First-principles data

r2SCAN meta-GGA gives ScTeSe (space group C2/m) a calculated lowest direct bandgap of 0.73 eV.

r2SCAN meta-GGA gives LiYAlB6 (space group Pmma) (spin-orbit: if heavy) a r2SCAN resistivity of a square wire of width 8 nm at 300 K, including any spin-orbit correction of 15.5 μΩ cm.

r2SCAN meta-GGA predicts that LuSn3 (space group Cmcm, No. 63) has a calculated electronic band gap of 0.00 eV.

r2SCAN meta-GGA predicts that rubidium molybdate (space group Fd-3m, No. 227) has a highest Γ-point phonon frequency without LO–TO splitting of 903 cm^-1, a Raman shift of the strongest line from 120 to 400 cm⁻¹ of 310 cm^-1, a scattering efficiency S of the strongest band at Raman shifts from 120 to 400 cm⁻¹ of 122.3 10⁻⁹ per cm and steradian, an area of the most intense Raman band in the 120–400 cm⁻¹ range as a percentage of the full-spectrum area of 44 % and a total Raman dS/dΩ (non-LO modes, 120–400 cm⁻¹) of 132.6 10⁻⁹ per cm and steradian.

HSE06 with spin-orbit coupling predicts that K4MgBi2 (space group R-3m) has a ΔEg (smallest vertical gap minus band gap, HSE06 with SOC) of 0.01 eV and a HSE06 energy gap without minus with spin-orbit interaction of 0.40 eV.

Boltzmann equation in PET-MAD, on a structure that the potential relaxed and DFT didn't predicts that Rb2CdZnP2 (space group Pmma, No. 51) (temperature: 300) has a fractional contribution of the wave-like channel to κph at T = 300 K from the BTE using a machine-learning potential (MLP) of 4.24 %, a four-phonon scattering fraction for heat-carrying phonons at 300 K (BTE, MLIP) of 14.8 %, a phonon MFP at 50% of cumulative κL at 300 K from the Boltzmann transport equation with an MLIP of 12.9 nm, a κL along a at 300 K (MLIP, BTE) of 1.30 W m-1 K-1, a b-axis lattice thermal conductivity at 300 K (machine-learned interatomic potential, phonon BTE) of 3.13 W m-1 K-1 and a lattice contribution to the c-axis thermal conductivity at 300 K from Boltzmann transport theory with a machine learning potential (MLP) of 2.61 W m-1 K-1.

r2SCAN meta-GGA predicts that an AcGaN2(101) slab (space group P2_12_12_1, No. 19) has a surface energy per unit area of 1.08 J m-2.

r²SCAN+rVV10 gives beryllium imide (space group P4/nmm, No. 129) a D_calc of 1.88 g cm⁻³, a formation energy with respect to competing phases of -8 meV per atom and a cohesion energy of 4.58 eV per atom.

r2SCAN meta-GGA gives SrMg2Ga2N4 (space group P4/m, No. 83) a K0 of 130 GPa.

HSE06 hybrid DFT gives Hf4Zr2Ta6O27 (space group Amm2, No. 38) a calculated electronic band gap of 3.82 eV.

G0W0@HSE06 with spin-orbit coupling gives LaAsTe (space group Pnma, No. 62) an E_inv (G0W0, negative for inverted bands) of 0.52 eV and a G₀W₀ margin of the topological class of 0.52 eV.

r²SCAN+rVV10 predicts that Th3As4 (space group I-43d) has a ΔHf of -1.57 eV per atom.